Calculated properties

InZrN2 [P4/mmm] was studied in hybrid DFT (HSE06), where its calculated electronic band gap equals 0.00 eV.
Zr$_4$TiIn$_5$ [No. 123] was studied in WC, where its calculated electronic band gap equals 0.00 eV.
Within SOGGA, NiPd7B4 [Cm] is found to have a calculated electronic band gap of 0.00 eV.
Within DFT (r2SCAN), NaFeS$_2$ [No. 122] (in the AgFeS$_2$ lattice) is found to have a calculated electronic band gap of 1.15 eV.
Within TPSS, La3AsOS2 [C2/m] is found to have a calculated electronic band gap of 0.35 eV.
GaAl$_4$As$_4$Sb [No. 44] (biaxial ε$_∥$ = +0.75%, (001) plane) was studied in LC-ωPBE (remark: doubtful: the k-mesh, or the interpolation on it, may be too coarse), where its calculated electronic band gap equals 7.19 eV.
Measurements on VC0.5 (alloy, orthorhombic, Pbcn) at ambient pressure find a band gap of 0 eV (a metal, no gap). orthorhombic CV$_2$ (pressurized to 5 GPa) was studied in hybrid DFT (HSE06), where its calculated electronic band gap equals 0.00 eV.
Within DFT (LDA), TaRu [No. 123] (biaxial ε$_∥$ = +0.5%, (100) plane) is found to have a calculated electronic band gap of 0.00 eV.
MgAuSb [F-43m] (-2% biaxial strain in the (001) plane) was studied in hybrid DFT (HSE06), where its calculated electronic band gap equals 0.00 eV.
Re2Sn3Te10 [P-3m1] was studied in rev-vdW-DF2, where its calculated electronic band gap equals 0.00 eV.
Cd$_4$HgO$_5$ [No. 87] was studied in SCAN, where its calculated electronic band gap equals 0.00 eV.
Within hybrid DFT (HSE06), Nb$_{11}$Ta [No. 65] (pressurized to 3 GPa) is found to have a calculated electronic band gap of 0.00 eV.